First-principles data

When Co(CO)4 adsorbed on Si-terminated CoSi2(111) precovered with 16.1 Si per nm² (1.12 nm² cell) is calculated with rev-vdW-DF2, the minimum adsorbate–surface Co–Si distance is 2.44 Å, the maximum Co–C bond distance in the adsorbate is 1.79 Å and the carbon–oxygen bond length in the adsorbate is 1.15 Å. When Co(tmeda)Cl adsorbed on Co/Si-terminated CoSi(100) precovered with 16.6 Si per nm² (1.56 nm² cell, tmeda: tetramethylethylenediamine) is calculated with rev-vdW-DF2 (remark: an adsorbed state may be short-lived), the minimum adsorbate–surface Co–Si distance is 2.20 Å, the minimum adsorbate–surface Cl–Si distance is 2.33 Å, the maximum Co–N bond distance in the adsorbate is 2.21 Å, the carbon–nitrogen bond length in the adsorbate is 1.48 Å, the length of the C–C bond in the adsorbed state is 1.51 Å and the cobalt–chlorine bond length in the adsorbate is 2.58 Å.